Simulation summary

Measurements on Al (phase not stated) find a work function of 4.28 eV (electrode, literature value used for barrier calculation). At the DFT-r2SCAN level, a (10-10) slab of dhcp Al (7.4 Å thick film) shows a work function of 4.13 eV.

At the HSEsol level, a 2D sheet of NbSTe (remark: doubtful: this k-mesh is coarse for a metal) shows a work function of 5.23 eV.

At the DFT-PBEsol level, a (1 0 0) slab of Ni3Fe (space group I4/mmm) (5.2 Å thick film) shows a work function of 4.84 eV.

At the DFT-PBEsol level, the (100) surface of MnFeNi2 (space group I-4m2) (3.5 Å film) (remark: not the ground state) shows a work function of 4.32 eV.

At the vdW-DF level, the (110) surface of WGeSi (space group I4mm) (6.9 Å film) shows a work function of 4.21 eV.

At the DFT-r2SCAN level, a (0 1 0) slab of TiSi (space group Cmmm) (4.1 Å thick film) shows a work function of 3.60 eV.

According to revPBE, the (11-20) surface of HfMoN2 (space group P-6m2) (8.8 Å film) has a work function of 3.53 eV.

At the DFT-PBEsol level, a (100) thin film of NaFeAs (about 14 Å thick, orientation given in the ordered crystal's axes, with lead in place of the outermost arsenic) (remark: doubtful: the cells may be in different spin or electronic states, so their differences needn't come from the stated change) shows a work function of 3.46 eV.

At the DFT-PBEsol level, a (1 0 0) slab of LaYSi (space group I4/mmm) (6.7 Å thick film) shows a work function of 3.13 eV.

At the DFT-PBEsol level, a (1 0 0) slab of SrPd2P2 (space group I4/mmm) (8.4 Å thick film) shows a work function of 3.80 eV.

At the DFT-PBE level, the (110) surface of Ti2CrN3 (space group I4/mmm) (4.2 Å film) shows a work function of 3.07 eV.

According to DFT-PBE, a (10-10) slab of ZrTa2C3 (space group P-3m1) (11.0 Å thick film) has a work function of 4.53 eV.

According to DFT-PBEsol, a (1 0 0) slab of NbW2Mo3 (space group C2/m) (4.7 Å thick film) has a work function of 4.18 eV.

At the DFT-PBEsol level, a (11-20) slab of ScVNO (space group R3m) (4.5 Å thick film) (remark: doubtful) shows a work function of 2.93 eV.

At the DFT-PBEsol level, a (1 0 1) slab of PtSi4 (space group P4/nbm) (7.3 Å thick film) shows a work function of 4.65 eV.

At the DFT-PBEsol level, C substituting for P (site 1 of 2) in a sheet of Ge4P2BrCl (12.5% C) (remark: doubtful) shows a work function of 5.26 eV.